## an O vacancy near the interface of amorphous Al2O3 on amorphous SiO2, 4.5 Å into the amorphous SiO2 from interface 2, at a site bonded to 2 Si
HISS results
remark: one site in one model; shallow levels aren't counted
stable charge state q at EF = EV (amorphous Al2O3): 2 e
stable charge state at the CBM of amorphous Al2O3: 0.00 e